First-principles data

1. trigonal Lu2 O2 Te1 (P-3m1, trigonal), under biaxial strain of +1% in the (10-10) plane, other dimensions fixed: DFT (PBEsol) (remark: without LO-TO splitting) highest phonon wavenumber at q = 0 (without LO–TO splitting) 457 cm^-1
2. monoclinic Cu$_2$SnS$_3$: N12 (remark: without LO-TO splitting) highest phonon wavenumber at q = 0 (without LO–TO splitting) 359 cm^-1
3. monoclinic Ag2 F6 Ga1 In1 (C2/m, monoclinic): PET-MAD-S 1.6 (machine-learned potential) (remark: without LO-TO splitting) highest phonon wavenumber at q = 0 (without LO–TO splitting) 534 cm^-1
4. cubic Al1 Ni3 (Fm-3m, cubic): r2SCAN meta-GGA (remark: without LO-TO splitting) highest phonon wavenumber at q = 0 (without LO–TO splitting) 336 cm^-1